Task: estimate the SevenNet-0 (machine-learned potential) result for Ir4SiGe [No. 31] (remark: doubtful: it relaxed to a cell whose proportions differ from the given one's by over 8%).
Answer: lowest optical phonon at the zone centre (negative if imaginary) 47.64 cm⁻¹

Task: estimate the MACE-MPA-0 (machine-learned potential) result for In3Al3Sb2As4 [No. 156].
Answer: lowest optical phonon at the zone centre (negative if imaginary) 27.75 cm⁻¹

Task: estimate the MACE-MPA-0 (machine-learned potential) result for Ni7Cu2 [P-62m].
Answer: lowest optical phonon at the zone centre (negative if imaginary) 56.08 cm⁻¹

Q: What does MACE-MPA-0+D3(BJ) (machine-learned potential) give for TiMnIrGe [No. 216]?
A: The lowest optical phonon at the zone centre (negative if imaginary) is 176.8 cm⁻¹.

Q: What does HSE06 give for VCr7 [No. 139]?
A: The lowest optical phonon at the zone centre (negative if imaginary) is 200.2 cm⁻¹.

Q: What does LDA give for Tl3ClBr2 [P-3m1]?
A: The lowest optical phonon at the zone centre (negative if imaginary) is 37.45 cm⁻¹.

Q: What does PET-OMat-S (machine-learned potential) give for Ti4Se3S [No. 5]?
A: The lowest optical phonon at the zone centre (negative if imaginary) is 135.0 cm⁻¹.

Task: estimate the r²SCAN result for Tl4CdHgTe4 [No. 10] (remark: doubtful: it relaxed to a cell whose proportions differ from the given one's by over 8%).
Answer: lowest optical phonon at the zone centre (negative if imaginary) -25.60 cm⁻¹, onset of strong absorption (10 per μm) 1.844 eV, reflectance at 589 nm 40.88 %, refractive index at 589 nm 4.296, extinction coefficient at 589 nm 1.010 and refractive index at 193 nm 0.997

Task: estimate the PBEsol result for V5MnCo4 [No. 123].
Answer: lowest optical phonon at the zone centre (negative if imaginary) 78.99 cm⁻¹

Q: What does PBEsol give for In2GaAlSb4 [No. 38] (+0.5% (001) biaxial strain)?
A: The lowest optical phonon at the zone centre (negative if imaginary) is 33.35 cm⁻¹.

Q: What does SevenNet-0 (machine-learned potential) give for ZrFe2Ge [No. 225]?
A: The lowest optical phonon at the zone centre (negative if imaginary) is 142.5 cm⁻¹.

Task: estimate the PBEsol result for RbLuO2 [No. 166].
Answer: lowest optical phonon at the zone centre (negative if imaginary) 70.22 cm⁻¹, mean electronic relative permittivity 3.885, long-wavelength refractive index (mean over directions) 1.971 and birefringence (extraordinary less ordinary index) -0.112

Q: What does PET-MAD-S 1.6 (machine-learned potential) give for Ca3Ag2Ga [No. 123]?
A: The lowest optical phonon at the zone centre (negative if imaginary) is 65.23 cm⁻¹.

Task: estimate the PBEsol result for NiTlTe [No. 12].
Answer: lowest optical phonon at the zone centre (negative if imaginary) 50.45 cm⁻¹

Task: estimate the PET-OMat-S (machine-learned potential) result for WMoIr2Ni4 [No. 38].
Answer: lowest optical phonon at the zone centre (negative if imaginary) 98.19 cm⁻¹

Task: estimate the LDA result for ZnSiN2 [P-6m2].
Answer: lowest optical phonon at the zone centre (negative if imaginary) -232.9 cm⁻¹

Q: What does r²SCAN give for Ag2CuSn [No. 225]?
A: The lowest optical phonon at the zone centre (negative if imaginary) is 72.85 cm⁻¹.

Q: What does SOGGA give for Li4MnVAs3O12 [No. 1]?
A: The lowest optical phonon at the zone centre (negative if imaginary) is 59.62 cm⁻¹.

Task: estimate the PBEsol result for Mn2CoPtNi2 [P4mm].
Answer: lowest optical phonon at the zone centre (negative if imaginary) 106.3 cm⁻¹

As measured, unstrained ZnSiO3 (amorphous) has a refractive index of 1.65 (at 589 nm).
Task: estimate the r²SCAN result for ZnSiO3 (zinc metasilicate) [No. 72] (under uniaxial strain of +2% in the [001] direction, other dimensions fixed).
Answer: lowest optical phonon at the zone centre (negative if imaginary) 33.84 cm⁻¹, mean electronic relative permittivity 2.585 and long-wavelength refractive index (mean over directions) 1.608

Task: estimate the MACE-MPA-0 (machine-learned potential) result for Ba4PBiSe [No. 107].
Answer: lowest optical phonon at the zone centre (negative if imaginary) -62.33 cm⁻¹

Q: What does MACE-MPA-0 (machine-learned potential) give for HfZr2N3 [P21/m]?
A: The lowest optical phonon at the zone centre (negative if imaginary) is 92.63 cm⁻¹.

Task: estimate the HSE06 result for Au2Mo2O7 [No. 2].
Answer: lowest optical phonon at the zone centre (negative if imaginary) 33.89 cm⁻¹

Task: estimate the SevenNet-0 (machine-learned potential) result for LiOsCl6 [No. 148].
Answer: lowest optical phonon at the zone centre (negative if imaginary) 42.51 cm⁻¹